Simulation summary

r2SCAN meta-GGA run on Si2GeSn (space group P-3m1, #164), phosphorus-for-germanium substitution, 1 of 8 replaced finished: substitutional energy = 0.55 eV
r²SCAN+rVV10 run on clinopyroxene LiFeSi2O6 (space group C2/c, #15), manganese-for-iron substitution, 1 of 4 replaced (remark: not the ground state) finished: substitutional energy = -0.96 eV
r2SCAN meta-GGA run on YSc2InN (space group P2/m, #10), titanium-for-scandium substitution, 1 of 12 replaced finished: substitutional energy = 0.93 eV
DFT (PBEsol) run on In4Ga3AlSe8 (space group P-42m, #111), mercury-for-indium substitution, 1 of 8 replaced finished: substitutional energy = 0.71 eV
DFT (PBEsol) run on mullite-type Bi2Fe4O9, cadmium-for-bismuth substitution, 1 of 4 replaced (remark: not the ground state; doubtful) finished: substitutional energy = 0.79 eV
PET-MAD-S 1.6 (machine-learned potential) run on Y2CuAs2 (space group P6_3/mmc, #194), lanthanum-for-yttrium substitution, 1 of 12 replaced finished: substitutional energy = 0.05 eV
HSE06 hybrid DFT run on Ta3Al2C (space group P4_132, #213), boron-for-carbon substitution, 1 of 4 replaced finished: substitutional energy = 0.46 eV
DFT (PBEsol) run on BaCu2In (space group R-3m, #166), gallium-for-indium substitution, 1 of 8 replaced finished: substitutional energy = -0.21 eV
r²SCAN+rVV10 run on PdAu3 (space group P6_3/mmc, #194), lithium-for-palladium substitution, 1 of 6 replaced (remark: doubtful) finished: substitutional energy = -1.07 eV
r2SCAN meta-GGA run on alpha-lead dioxide, fluorine-for-oxygen substitution, 1 of 16 replaced finished: substitutional energy = -2.12 eV
DFT (PBEsol) run on Co2AlSi2 (space group P-3m1, #164), zinc-for-cobalt substitution, 1 of 12 replaced finished: substitutional energy = 2.08 eV
WC run on elpasolite Rb2NaCuF6, cadmium-for-copper substitution, 1 of 4 replaced (remark: doubtful: it includes the strain energy of another functional's geometry) finished: substitutional energy = -0.17 eV